First-principles data

We ran DFT-r2SCAN on Ga6P5As (space group C2) and found that its transverse sound velocity vt of the polycrystalline aggregate is 3.594 km s⁻¹ and its Debye temperature (elastic) is 432.1 K. When the (001) face of Cr-Ru compound CrRu2 (space group C2/m, No. 12) (thickness t = 12.0 Å) is calculated with DFT (LDA), the E_vac − EF is 4.96 eV. When Zn5S2SeTe2 (space group Cm, No. 8) is calculated with DFT-PBEsol, the heat of formation is -0.59 eV/atom. We ran DFT-PBEsol on the (0001) face of V-Mo compound VMo4 (space group R-3m, No. 166) (thickness t = 17.9 Å) and found that its surface energy γ is 3.49 J m-2. When lanthanum palladium platinum antimonide (La2Pd3Pt9Sb2) (space group I4/mmm, No. 139) is calculated with MS1 (remark: doubtful: it includes the strain energy of another functional's geometry), the heat of formation is -0.51 eV/atom. We ran DFT-PBEsol on a neutral O monovacancy in AgNCO (space group R-3, No. 148) (24 atoms per supercell, pure elements as reference) and found that its formation enthalpy is 0.48 eV. We ran MACE-MPA-0 (machine-learned potential) on Ni8N (space group Fm-3m) and found that its longitudinal sound speed in the polycrystalline material is 6.232 km s⁻¹, its transverse sound velocity vt of the polycrystalline aggregate is 3.131 km s⁻¹ and its Debye temperature (elastic) is 479.5 K. We ran GAM on Cu-site Au in copper iron cobalt germanide (CuFeCoGe2) (space group P2/c, No. 13) (sublattice concentration 1/6) and found that its DOS within ~0.4 eV of EF is 0.715 states/eV per atom.